First-principles data

compound  space group  case  theory  remark  result
AlGaCl$_{6}$  C2  -  HSE06@PBE  -  calculated energy band gap 5.07 eV
PdGa$_{5}$  I4/mcm  -  PBEsol  -  mean density of states in a window of roughly ±0.4 eV centred on E$_{F}$ 0.260 states/eV per atom
BeZnO2  P3m1  neutral O vacancy (next to 3 Be and 1 Zn), 36-atom cell  PBEsol  -  calculated largest gap near E$_{F}$ 1.473 eV; calculated HOMO-LUMO energy gap ΔE$_{HL}$ 1.473 eV
YB$_{4}$  P4/mbm  neutral B vacancy defect ($\mathrm{Vac_{B}}$) (site 1 of 3), in the yttrium-rich limit, using a cell of 40 atoms  PET-OMat-S (machine-learned potential)  -  E$_{f}$ 1.71 eV
Si$_{5}$C  Imm2  -  WC  doubtful: it includes the strain energy of another functional's geometry  formation energy per atom 0.12 eV per atom
VSnSe$_{4}$  P2/m  -  LDA  -  mean density of states in a window of roughly ±0.4 eV centred on E$_{F}$ 0.632 states/eV per atom; spin polarisation in the vicinity of the Fermi level 13.51 %; largest on-site spin moment 0.350 Bohr magnetons
CsRbSnCl$_{6}$  F-43m  -  r2SCAN  doubtful: it includes the strain energy of another functional's geometry  ΔH$_{mix}$ relative to Cs$_{2}$SnCl$_{6}$ (Fm-3m) and Rb$_{2}$SnCl$_{6}$ (Fm-3m) 2.435 meV/atom
vacancy-ordered double perovskite Cs$_{2}$ZrI$_{6}$ (111) surface  -  film 13.3 angstroms in thickness  r2SCAN  -  ⟨d$_{NN}$⟩ 3.139 Å; slab thickness d between the centres of the outermost atoms 10.18 Å; minimum nearest-neighbour distance 2.861 Å
C11b MoSi$_{2}$ (001) surface  -  film 3.9 angstroms in thickness  LDA  -  mean density of states in a window of roughly ±0.2 eV centred on E$_{F}$ 1.203 states/eV per atom
In$_{3}$P$_{2}$As (100) surface  I-4m2  film 8.5 angstroms in thickness  PBEsol+D3  -  E$_{vac}$ − E$_{CBM}$ 3.99 eV
Zr2NbMoC4  C2/m  (010) surface, 8.0 Å film  PBE  -  γ$_{surf}$ 2.80 J/m2
RbAlO2  Pna21  (010) surface, 8.0 Å film  PBEsol  -  valence band maximum below the vacuum level 4.62 eV